At the HSE06 with spin–orbit coupling level, holes in Rb2Pt3S4 in Fmmm shows a Seebeck coefficient at 300 K (doping 1e+18 per cm³) of 502 μV/K, a Seebeck coefficient at 300 K (doping 1e+19 per cm³) of 307 μV/K, a Seebeck coefficient at 300 K (doping 1e+20 per cm³) of 135 μV/K and a Seebeck coefficient at 300 K (doping 1e+21 per cm³) of 62 μV/K. According to r2SCAN, A-site-ordered perovskite calcium copper ruthenate has a vibrational free energy (50 K) of 65 meV/atom, a vibrational free energy (100 K) of 64 meV/atom, a vibrational free energy (200 K) of 57 meV/atom, a vibrational free energy (298 K) of 41 meV/atom, a vibrational free energy (600 K) of -42 meV/atom and a vibrational free energy (1000 K) of -208 meV/atom. At the r2SCAN level, rhombohedral Lu2(SO4)3 in R-3c, no. 167 shows a mean on site force constant (Lu) of 266 N/m, a mean on site force constant (S) of 1286 N/m and a mean on site force constant (O) of 381 N/m. At the r2SCAN level, rhombohedral Ca2ZnTeO6 in R-3, no. 148 shows a computed least direct gap with spin-orbit coupling of 3.10 eV.